Simulation summary

When tetragonal Sc9HfIn2 (P4/mmm, No. 123) is calculated with r2SCAN, the modulus of the Hf atomic spin moment with SO coupling is 0.17 μB and the total spin magnetization with SOC is 3.75 μB per formula unit. When monoclinic Tl2VBr2Cl4 (C2/m, No. 12) is calculated with r2SCAN+U+rVV10, the modulus of the V atomic spin moment with SO coupling is 1.00 μB. We ran r2SCAN+rVV10 on Cs3PuCl7 (Cm) and found that its modulus of the Pu atomic spin moment with SO coupling is 3.66 μB and its total spin magnetization with SOC is 3.85 μB per formula unit. When monoclinic PdPuO4 (P2_1/c, No. 14) is calculated with r2SCAN+U, the modulus of the Pd atomic spin moment with SO coupling is 0.41 μB and the modulus of the Pu atomic spin moment with SO coupling is 2.66 μB.